amorphous SiO2 with 4.1 F per nm², etch step (*O)3SiF + H(g) → (*O)2SiHF + *O• (H• breaking the Si-O back bond, from the Si side), at a site where one Si atom starts bonded to F at 1.56, O at 1.61, O at 1.62, O at 1.63 Å, 1.45 nm² cell by RPBE//r2SCAN+rVV10 (remark: not checked against measurements; one patch of a glass that a learned potential made; one site of one small amorphous model; the surface is metastable, as it has a lower form) => reactant adsorption energy before reaction (negative means binding) 0.18 eV, ΔE_rxn (separated reactants → product) 0.51 eV